Calculated properties

Within scalar-relativistic r²SCAN, an isolated pair of neutral Sb and I atoms (lowest electronic state found, the interaction energy over the bare nuclei's repulsion) (remark: not checked against measurements) is found to have a screening function of the repulsive pair potential at 0.8 Å of 0.0160, a screening function of the repulsive pair potential at 0.9 Å of 0.0115, a screening function of the repulsive pair potential at 1 Å of 0.00815, a screening function of the repulsive pair potential at 1.1 Å of 0.00583, a screening function of the repulsive pair potential at 1.2 Å of 0.00423 and a screening function of the repulsive pair potential at 1.3 Å of 0.00311.
Within RPBE//rev-vdW-DF2, the reaction Cu(Me-amd)* → Cu(CH3NC(CH3)NCH2)* + H* on Cu(111) (Me-amd: N,N'-dimethylacetamidinate) is found to have an energy barrier for the surface reaction from the adsorbed initial state of 1.03 eV and an energy of the activated complex relative to the reactant in the gas phase of -0.44 eV.
Within B2GP-PLYP-D3(BJ)//ωB97X-D3(BJ), the gas-phase ion-pair formation e⁻ + SiBr(NMe2)3 → Si(NMe2)3⁺ + Br⁻ + e⁻ (remark: not checked against measurements) is found to have a thermochemical threshold Eth(0 K) of 5.93 eV.
the reaction CH3NH2* → CH2NH2* + H* on N-terminated ε-TaN(10-11) was studied in harmonic transition-state theory on RPBE//rev-vdW-DF2, where its 200 °C forward rate constant, log10(k/s⁻¹) equals 1.9, its 300 °C forward rate constant, log10(k/s⁻¹) equals 3.7, its 400 °C forward rate constant, log10(k/s⁻¹) equals 5.0, its log10 of the backward rate constant in site⁻¹ s⁻¹ at 300 °C and unit coverages equals 0.4 and its common logarithm of the reaction probability per molecule striking the surface from the gas at 300 °C equals -2.5.
The reaction C4H10O3P* + H2O → BuPO3H2 + OH* at a full inhibitor layer of butylphosphonic acid (bound by BuPO3H2 + OH* → PC4H10O3* + H2O; 3.4 per nm²) on amorphous SiO2 with 4.1 OH per nm² (1.45 nm² cell) was studied in ωB97M-V//r²SCAN+rVV10 (remark: r2SCAN+rVV10 missed its lab check on layers' densities and losses; one patch of a glass that a learned potential made; the slab has a lower form), where its reaction energy to the adsorbed products, relative to the separated reactants equals -0.44 eV, its net reaction energy with reactants and products at infinite separation equals 0.72 eV and its desorption energy of the gaseous by-product equals 1.16 eV.
wurtzite GaN with As on 8.33% of the anion sites (stress-free, Ga48N44As4 cell, single domain) was studied in r²SCAN (remark: the same calculation in r2SCAN+rVV10 missed its lab check), where its piezoelectric strain constant d33 equals 2.5 pm/V, its piezoelectric strain constant d31 equals -1.2 pm/V, its piezoelectric strain constant d15 equals -2.5 pm/V and its clamped-film piezoelectric coefficient d33,f along c equals 1.91 pm/V.
Within rev-vdW-DF2, the splitting of surface-bound Mo(NH2)I3 into surface-bound Mo(NH2)I2 and one iodine adatom on the (001) face of beta-Mo2N terminated by molybdenum and nitrogen (remark: this method missed its lab check; the program warned about an electronic state; close to its periodic image, so may depend on the cell's size; further bonds break past the saddle) is found to have an energy barrier for the surface reaction from the adsorbed initial state of 0.24 eV.
Within r²SCAN+rVV10, a free-standing (010) film of 8 cation layers cut from monoclinic (P21/c) Hf0.5Zr0.5O2 (Hf and Zr in alternate planes, bare) (remark: this method missed its lab check) is found to have a bulk-referenced out-of-plane strain between cation planes 7 and 8 (labeled from the higher-vacuum-level side) of -7.9 %.
Within LAK with a full core hole on r²SCAN geometries, an O atom (neighbours Ga at 1.91 Å (which has 4 O), Ga at 1.96 Å (5 O), Ga at 1.97 Å (3 O), In at 2.47 Å (6 O); 3.25 Å from the defect) at an O vacancy (charge 0; the missing O was bonded to 1 Ga and 3 Zn; nearest metals Ga at 1.5 Å, Zn at 1.5 Å, Zn at 2.6 Å, Zn at 2.7 Å and Ga at 3.6 Å) in amorphous InGaZnO4 (1 eV broadening, energy scale calibrated to ZnO's measured peak) (remark: not checked against measurements; a learned potential made the glass) is found to have a cross section at the 1st of 3 maxima in the O K-edge NEXAFS spectrum of 1.05 Mb, an oxygen K-edge photoabsorption cross section at peak 2 of 3 of 0.84 Mb and an O K-edge absorption cross section at the 3rd of 3 peaks of 0.83 Mb.
Within r²SCAN+rVV10, the reaction Hf-O + HF → Hf-F + H-O of one molecule with one Hf-O bond in amorphous HfO2 network (at one 2.01 Å bond picked as typical, with the attacked Hf bonded to 5 O, and the leaving O to 3 Hf at angles of 104° and 137° to the bond) (remark: a learned potential made the glass) is found to have a calculated gamma-point energy gap of the simulation cell before exposure to the molecule of 4.54 eV.
thermal ALD of CoSi2 on Si-terminated CoSi2(111) using Co(acac)3 followed by SiH3Cl (doses: 10 Pa for 2 s then 100 Pa for 10 s, with 5 s purges, acac: acetylacetonate) was studied in a mean-field microkinetic model on optB88-vdW//rev-vdW-DF2 (worse than guessing on published processes) (remark: this model missed its lab check; growth from the precursor alone may be false; the model has no sink for the precursor's carbon, so any that stays limits growth; no growth of CoSi2, with solid C favoured; that may be false, as this functional puts deposition too far uphill), where its net per-cycle Co growth at 200 °C equals 0.00 atoms/nm² and its net per-cycle Si growth at 200 °C equals 0.00 atoms/nm².
Within r²SCAN, the (0001) I1 intrinsic stacking fault in GaN (#186) (under 2% compressive biaxial strain in the plane) (remark: not checked against measurements) is found to have a fault energy per unit area of 22.2 mJ/m².
Within transition-state theory with Eckart tunneling on ωB97M-V//ωB97X-D3(BJ), the gas-phase reaction WCl5 + Si(CH3)(OSiH3)3 → W(CH3)Cl4 + SiCl(OSiH3)3 (second reactant: a molecular model of a methyl; surface modeled: a low-k organosilicate) (remark: not checked against measurements; strong spin-orbit coupling is left out) is found to have a log10 of the fraction of collisions leading to reaction at 100 °C (high-pressure limit) of -26.8, a log10 of the fraction of collisions leading to reaction at 200 °C (high-pressure limit) of -22.6, a log10 of the fraction of collisions leading to reaction at 300 °C (high-pressure limit) of -19.8 and a log10 of the fraction of collisions leading to reaction at 400 °C (high-pressure limit) of -17.9.
Within CCSD(T)//PBE0-D3(BJ), the gas-phase reaction InMe2(NiPr2) → InMe2(NHiPr) + propene (remark: not checked against measurements) is found to have a Δ‡H at 298 K (one step) of 270.9 kJ/mol.
H2* dissociation to 2 H* on Ru(0001) pre-covered with 7.9 H atoms/nm² (1.02 nm² cell) was studied in harmonic transition-state theory on rev-vdW-DF2 (remark: this method missed its lab check on clean surfaces' barriers), where its 200 °C forward rate constant, log10(k/s⁻¹) equals 12.6, its 300 °C forward rate constant, log10(k/s⁻¹) equals 12.8, its 400 °C forward rate constant, log10(k/s⁻¹) equals 12.9, its log10 of the backward rate constant in site⁻¹ s⁻¹ at 300 °C and unit coverages equals 7.1 and its log10 of the probability of reaction per impinging gas molecule at 300 °C, provided the layer does not block it equals 0.0.
Within ωB97M-V/SMD//B3LYP-D4, the third transition state in the aqueous cleavage of the Ti-O bond of Ti(OH)2F-OTi(OH)3 (a cluster model of TiO2) by H2O2 (keeping its O-O bond) (3 further explicit waters, etchant at 1 mol/L, a path on which the metal first binds the new group; at this point: Ti-O forms and 2 H transfers) is found to have a Wiberg bond index of the Ti–O bond to the leaving group of 1.15, a partial charge on the central Ti from IAO population analysis of 1.51 e, an IAO charge on the leaving O of -0.75 e and a Ti-O Wiberg bond order (forming bond) of 0.51.